{"compound": "clean wurtzite ZnO(10-10)", "system": "F atom (in F5W; bonded to W; F-W 1.83 Å; one of 3 alike) of the adsorbed product of the step WF6 → WF5* + F*, coverage = 0.75/nm2", "method": "PBEsol ΔSCF on r2SCAN+rVV10 geometries", "remark": "its lab check passed, but had no case like this; the product may have lower forms; less sure, as electrons probably drifted into a level that the hole pulls down", "F 1s BE (vs. E_vac of the adsorbate-free surface, one-point calibration to experiment) [eV]": 690.91}
{"compound": "aminated monoclinic HfO2(001), with 3.8 bridging NH2 and 3.8 bridging OH per nm²", "system": "F atom (bonded to 2 Hf of the surface) of reacted NF3 (split into F2N (on N) and F (on Hf)), coverage 0.95 per nm²", "method": "HSE06 ΔSCF on r2SCAN+rVV10 geometries", "remark": "its lab check passed, but had no case like this; the surface is metastable, as it has a lower form; other products may be lower", "F 1s BE (vs. E_vac of the adsorbate-free surface, one-point calibration to experiment) [eV]": 689.19}
{"compound": "TiN(111), with a full layer of NH in the places of the next N", "system": "F atom (in F4S, which has no bond to the surface; bonded to S; accepting an H bond from N; one of 2 alike) of reacted SF6 (split into F4S (with no bond to the surface) and 2 × F (on Ti)), coverage 1.08 per nm²", "method": "RPBE ΔSCF on r2SCAN+rVV10 geometries", "remark": "its lab check passed, but had no case like this; an idealized termination; other products may be lower; a charge-transfer final state, so the main line may lie higher", "F 1s binding energy (referenced to the Fermi level, calibrated to one measured line) [eV]": 685.24}
{"compound": "SiO2/4H-SiC stack with (0001) and (000-1) interfaces", "system": "added F atom (bonded to 2 Si at 1.69 to 1.84 Å with an angle of 167°; 1.0 Å into the amorphous SiO2 from the interface at the Si face (0001) of 4H-SiC) at an O vacancy with added F (charge +1; 0.9 Å into the amorphous SiO2 from the interface at the Si face (0001) of 4H-SiC) in a stack", "method": "HSE06 ΔSCF", "remark": "atoms' shifts narrowly missed their lab check; one small model of the interface", "F 1s core-electron binding energy (CEBE) from the 4H-SiC VBM, with one-line calibration to experiment [eV]": 687.43}
{"compound": "amorphous Si3N4 terminated with 4.3 F and 4.3 NH per nm²", "system": "F atom (bonded to W; one of 6 alike) of intact adsorbed WF6, coverage = 0.86/nm2", "method": "PBEsol ΔSCF on r2SCAN+rVV10 geometries", "remark": "its lab check passed, but had no case like this; one small patch, and a learned potential made the glass; the surface is metastable, as it has a lower form; at best metastable, as a reacted form is lower; less sure, as electrons probably drifted into a level that the hole pulls down", "F 1s BE (vs. E_vac of the adsorbate-free surface, one-point calibration to experiment) [eV]": 690.39}
{"compound": "bare W(110)", "system": "F atom (bonded to C; one of 3 alike) of intact adsorbed CF3COOH, coverage 0.88 per nm²", "method": "RPBE ΔSCF on r2SCAN+rVV10 geometries", "remark": "its lab check passed, but had no case like this", "F 1s binding energy (referenced to the Fermi level, calibrated to one measured line) [eV]": 687.69}
{"compound": "HfO2/SiO2 on Si(001), model 2", "system": "added F atom (bonded to 1 Si at 1.60 Å; 0.7 Å into the amorphous SiO2 from the Si/SiO2 interface at the channel's upper face) at a Si dangling bond (backed by two Si and one O) with added F (charge 0; 0.1 Å into the amorphous SiO2 from the Si/SiO2 interface at the channel's upper face) in a stack", "method": "r2SCAN ΔSCF on HSE06 geometries", "remark": "atoms' shifts narrowly missed their lab check; one small model of the interface", "F 1s peak position in binding energy (zero at the Si VBM, one-point experimental calibration) [eV]": 685.81}
{"compound": "hydroxylated hexagonal La2O3(0001), with 10.0 OH per nm²", "system": "F atom (bonded to La of the surface; accepting 3 H bonds from O) of reacted HF (split into F (on La) and H (on O)), coverage 0.83 per nm²", "method": "PBEsol ΔSCF on r2SCAN+rVV10 geometries", "remark": "its lab check passed, but had no case like this; one of several forms of this termination; the surface is metastable, as it has a lower form; other products may be lower; a little less sure, as it converged slowly", "F 1s BE (vs. E_vac of the adsorbate-free surface, one-point calibration to experiment) [eV]": 687.32}
{"compound": "bare GaN(10-10)", "system": "F atom (bonded to B, and to Ga of the surface) of intact adsorbed BF3, coverage 1.01 per nm²", "method": "PBEsol ΔSCF on r2SCAN+rVV10 geometries", "remark": "its lab check passed, but had no case like this; partly dissociated, with a bond stretched by over 18%", "F 1s BE (vs. E_vac of the adsorbate-free surface, one-point calibration to experiment) [eV]": 690.77}
{"compound": "clean Al(111)", "system": "F atom (bonded to Mo; F-Mo 1.86 Å; one of 2 alike) of intact adsorbed MoF6, coverage = 0.91/nm2", "method": "RPBE ΔSCF on r2SCAN+rVV10 geometries", "remark": "its lab check passed, but had no case like this; at best metastable, as a reacted form is lower; a charge-transfer final state, so the main line may lie higher", "F 1s binding energy (referenced to the Fermi level, calibrated to one measured line) [eV]": 683.69}
{"compound": "TiO2(001) (anatase, hydroxylated, terminal OH at 4.7 nm⁻²)", "system": "F atom (bonded to Mo, and to Ti of the surface; F-Mo 2.06 Å, F-surface Ti 2.07 Å) of intact adsorbed MoF6, coverage = 0.78/nm2", "method": "HSE06 ΔSCF on r2SCAN+rVV10 geometries", "remark": "its lab check passed, but had no case like this; the real surface's full reconstruction is left out; at best metastable, as a reacted form is lower", "F 1s BE (vs. E_vac of the adsorbate-free surface, one-point calibration to experiment) [eV]": 690.69}
{"compound": "clean Pd(111)", "system": "F atom (bonded to 3 Pd of the surface) of the adsorbed product of the step WF6 → WF5* + F*, coverage = 0.95/nm2", "method": "r2SCAN ΔSCF on r2SCAN+rVV10 geometries", "remark": "its lab check passed, but had no case like this; the product may have lower forms", "F 1s binding energy (referenced to the Fermi level, calibrated to one measured line) [eV]": 681.94}
{"compound": "0.25 ML O(hcp)/Ru(0001)-(2×2)", "system": "F atom (bonded to C, and to Ru of the surface) of intact adsorbed CH2F2, coverage = 0.99/nm2", "method": "PBEsol ΔSCF on r2SCAN+rVV10 geometries", "remark": "its lab check passed, but had no case like this", "F 1s binding energy (referenced to the Fermi level, calibrated to one measured line) [eV]": 686.74}
{"compound": "Si4O5N2 on Si(001)", "system": "added F atom (bonded to 1 Si at 1.58 Å; 3.9 Å into the amorphous Si4O5N2 from the interface) at an O vacancy with added 2 F (charge 0; 1.5 Å into the amorphous Si4O5N2 from the interface) in a stack", "method": "PBEsol ΔSCF on HSE06 geometries", "remark": "atoms' shifts narrowly missed their lab check; one small model of the interface", "F 1s peak position in binding energy (zero at the Si VBM, one-point experimental calibration) [eV]": 686.14}
{"compound": "pristine InP (110) facet", "system": "F atom (bonded to In of the surface; one of 2 alike) of reacted SF6 (split into F3S (with no bond to the surface), 2 × F (on In) and F (on P)), coverage = 0.68/nm2", "method": "r2SCAN ΔSCF on r2SCAN+rVV10 geometries", "remark": "its lab check passed, but had no case like this; other products may be lower", "F 1s BE (vs. E_vac of the adsorbate-free surface, one-point calibration to experiment) [eV]": 688.97}
{"compound": "Al2O3/Si(001)", "system": "added F atom (bonded to 1 Si at 1.60 Å; 0.4 Å into the amorphous Al2O3 from the interface) at a Si dangling bond (backed by two Si and one O) with added F (charge 0; 0.2 Å into the Si from the interface) in a stack", "method": "r2SCAN ΔSCF on HSE06 geometries", "remark": "atoms' shifts narrowly missed their lab check; one small model of the interface", "F 1s peak position in binding energy (zero at the Si VBM, one-point experimental calibration) [eV]": 685.47}
{"compound": "AlN(0001) with 75% F coverage relative to the top-layer Al sites", "system": "surface F atom (bonded to Al; 0.1 Å below the adsorbate-free surface's top heavy atom; one of 5 alike) beside intact adsorbed pyridine, coverage = 1.00/nm2", "method": "r2SCAN ΔSCF on r2SCAN+rVV10 geometries", "remark": "its lab check passed, but had no case like this; the slab has an unscreened polarization field; the slab's own field lowers the top's lines by roughly 0.55 eV against the substrate's; a bond of the surface opens", "F 1s BE (vs. E_vac of the adsorbate-free surface, one-point calibration to experiment) [eV]": 690.22}